DFT results

PET-OMat-S (machine-learned potential) gives CsLiBrCl (P4/nmm) a G_Hill of 6.17 GPa, a Young's modulus (Voigt–Reuss–Hill average) of 16.30 GPa, a single-crystal elastic constant C11 of 22.30 GPa, a single-crystal elastic constant C12 of 19.25 GPa, a single-crystal elastic constant C13 of 5.79 GPa and a single-crystal elastic constant C33 of 31.12 GPa.